| Crystal | System | Method | Remark | Result |
|---|---|---|---|---|
| free-standing HfO2 slab (parent phase: monoclinic P21/c, orientation: (-101), cation layers: 8) | in-plane lattice relaxed, with areas as cut, bare | r2SCAN+rVV10 | not checked against measurements | mean bond length in cation layer 1 (counted from the surface, mean of both faces) 2.064 Å; mean bond length in cation layer 2 (counted from the surface, mean of both faces) 2.121 Å; mean bond length in cation layer 3 (counted from the surface, mean of both faces) 2.128 Å; mean bond length in cation layer 4 (counted from the surface, mean of both faces) 2.123 Å |
| c-ZrO2 (111) slab in vacuum (Fm-3m, 2 cation layers) | bare, held to its symmetry | r2SCAN+rVV10 | not checked against measurements; keeps its phase only while its symmetry is held | mean bond length in cation layer 1 (counted from the surface, mean of both faces) 2.190 Å |
| a free-standing (011) film of 6 cation layers cut from monoclinic (P21/c) Hf0.5Zr0.5O2 | Hf and Zr in alternate planes, bare | r2SCAN+rVV10 | not checked against measurements | mean bond length in cation layer 1 (counted from the surface, mean of both faces) 2.069 Å; mean bond length in cation layer 2 (counted from the surface, mean of both faces) 2.129 Å; mean bond length in cation layer 3 (counted from the surface, mean of both faces) 2.134 Å |